Simulation summary

Formula & Space group & Case & Functional & Remark & Result \\
\hline
FeBr(CO)$_2$⁺ + Br + 2e⁻ channel in electron ionization of gaseous FeBr$_2$(CO)$_2$ & - & - & B2GP-PLYP-D3(BJ)//ωB97X-D3(BJ) & not checked against measurements & 0 K thermochemical threshold energy 10.50 eV \\
wurtzite Ga0.75Sc0.25N with Y on 4.17% of the cation sites & - & stress-free, one quasi-random Ga34Sc12Y2N48 cell & HSE06 & this method missed its lab check & theoretical VBM–CBM gap (counting any defect levels) 3.58 eV \\
amorphous InGaZnO$_4$ quenched at 270 K/ps & - & Zn atom (neighbours O at 1.91, 1.96, 2.00 and 2.08 Å; nearest metal Zn at 2.89 Å; 2.42 Å from the defect) at an O vacancy (charge +2; the missing O was bonded to 1 In, 1 Ga and 2 Zn; nearest metals In at 2.4 Å, Zn at 2.4 Å, Ga at 2.6 Å, Zn at 3.0 Å and Zn at 3.2 Å) & r2SCAN & not checked against measurements; a learned potential made the glass; without the cell's charged background, about 0.2 eV higher per unit of positive charge; with the core hole its sign may differ & initial-state chemical shift of the Zn 1s binding energy from its mean in the defect-free film 0.41 eV; ΔE$_B$(Zn 1s, initial state) with respect to the same site in the defect-free cell 0.46 eV \\
the gas-phase reaction Ru(C2H5)Cp(CO)2 + cyclo[NHSiH2NHSiH2] → Ru(NHSiH2NHSiH2CH2CH3)Cp(CO)2 & - & second reactant: a molecular model of a silazane ring of two Si; surface modeled: silicon nitride & PBE0-D3(BJ)//ωB97X-D3(BJ) & not checked against measurements; a structure keeps a stray imaginary mode & 298 K reaction enthalpy -26.7 kJ mol⁻¹ \\
amorphous WO3 with 4.1 OH per nm² (a model of tungsten's native oxide) & - & reaction C2H3O2* + H2O → AcOH + OH* at a full inhibitor layer of acetic acid (bound by AcOH + OH* → C2H3O2* + H2O; 3.4 per nm²), 1.46 nm² cell & r2SCAN+rVV10 & one patch of a glass that a learned potential made & Bader charge on the reacting W atom in the transition state 3.15 e; Bader charge on the reacting H atom in the transition state 0.67 e \\
additional magnesium atom in the amorphous InGaZnO$_4$ matrix & - & Fermi level at mid-gap & HSE06 on r2SCAN geometries & not checked against measurements; a learned potential made the glass & lowest-energy charge state 2 e \\
wz-AlN:Li,P with 8.33% Li and 8.33% P as percentages of all cation sites & - & stress-free, one quasi-random Al40Li4P4N48 cell & LDA & not checked against measurements & a-axis lattice parameter 3.085 Å; c 4.917 Å \\
bare Ru(0001) & - & full inhibitor layer of (dimethylamino)dimethyl(3,3,3-trifluoropropyl)silane (bound by SiMe2(C2H4CF3)(NMe2) → SiC7H15NF3* + ½ H2), 1.57 nm² cell, 1.9 molecules per nm² & optB88-vdW//r2SCAN+rVV10 & r2SCAN+rVV10 missed its lab check on layers' densities and losses & average energy change of the reaction per molecule -1.17 eV; reaction energy of re-inserting the least stable molecule into the layer -1.00 eV \\
β-ZrF$_4$(100) with one extra ZrF$_4$ unit & - & added Zr atom (originally bonded to 6 F), 1.54 nm² cell & r2SCAN+rVV10 & - & Bader net atomic charge (NAC) of Zr 2.86 e; shortest Zr–surface bond length 2.09 Å \\
amorphous HfO$_2$ with 6.7 OH/nm² & - & reaction O-H* + Hf(NMe2)4 → O-Hf(NMe2)3* + HNMe2 (Hf(NMe2)4 = tetrakis(dimethylamido)hafnium) at a full inhibitor layer of 3-hexyne (bound by hexyne + H* → C6H11*; 2.5 per nm²), less one molecule per cell,, 1.19 nm² cell, gas at 10 Pa & transition-state theory on optB88-vdW//r2SCAN+rVV10 & not checked against measurements; one patch of a glass that a learned potential made; with estimated vibrations & log10(r$_{net}$ / s⁻¹) per site at 150 °C, competing reactions neglected 3.9; log10(r$_{net}$ / s⁻¹) per site at 250 °C, competing reactions neglected 2.2; log10(r$_{net}$ / s⁻¹) per site at 350 °C, competing reactions neglected 0.7 \\
Zr-Pt compound Zr$_9$Pt$_{11}$ & I4/m, tetragonal & r2SCAN structure & LAK + Boltzmann transport with a constant mean free path & the same calculation in r2SCAN missed its lab check; the mean Hall coefficient's sign depends on the scattering that is assumed & ordinary Hall coefficient for B ∥ a and ω$_{cτ}$ ≪ 1 at 295 K (R$_H$ < 0 for electrons) -0.145 ×10⁻¹⁰ m³/C; low-field ordinary R$_H$ (295 K, H ∥ c) 2.49 ×10⁻¹⁰ m³/C; low-field ordinary Hall constant at 295 K, averaged over field directions (positive if hole-like) 0.732 ×10⁻¹⁰ m³/C \\
gas-phase dissociative ionization e⁻ + Sn(OH)(dmap) → Sn(dmap) + OH⁺ + 2 e⁻ & - & dmap: 1-dimethylamino-2-propoxo & PBE0-D3(BJ)//ωB97X-D3(BJ) & not checked against measurements & 0 K thermochemical threshold energy 16.94 eV \\
Hf(NMe2)4 adsorbed on Ge(100)-(2×1), with one OH and one H on each dimer, and every OH on the same side of the row & - & coverage 0.78 per nm², intact & r2SCAN+rVV10 & at best metastable, as a reacted form is lower in r2SCAN+rVV10 & shortest Hf_ads–O_surf bond distance 2.36 Å; min. d(H···N), H-bond with surface O-H as the donor 1.76 Å; largest Δd(Hf-N) on adsorption 0.090 Å; largest Δd(C-N) on adsorption 0.023 Å \\
bare, unpassivated (100) TiN & - & surface Ti atom (bonded to 5 N, and to C of the adsorbate; level with the adsorbate-free surface's top heavy atom) beside intact adsorbed acetone, coverage 0.86 per nm² & RPBE ΔSCF on r2SCAN+rVV10 geometries & its lab check passed, but had no case like this; its calibration, in a metal, may not carry over & Fermi-referenced Ti 2p3/2 XPS binding energy calibrated to a single measured peak 454.91 eV \\
gas-phase dissociative electron attachment e⁻ + AuMe(C2H4) → Au(C2H4)⁻ (as loosely held pieces) + CH3 & - & - & B2GP-PLYP-D3(BJ)//ωB97X-D3(BJ) & not checked against measurements & 0 K thermochemical threshold energy 1.49 eV \\
gaseous CHBrI⁻ & - & singlet, anion of: bromoiodomethyl radical & ωB97X-D3(BJ) & - & harmonic vibrational frequency of mode 1 of 6 (ascending order) 127 cm⁻¹; harmonic vibrational frequency of mode 2 of 6 (ascending order) 431 cm⁻¹; harmonic vibrational frequency of mode 3 of 6 (ascending order) 475 cm⁻¹; harmonic vibrational frequency of mode 4 of 6 (ascending order) 951 cm⁻¹; harmonic vibrational frequency of mode 5 of 6 (ascending order) 1150 cm⁻¹; harmonic vibrational frequency of mode 6 of 6 (ascending order) 3000 cm⁻¹ \\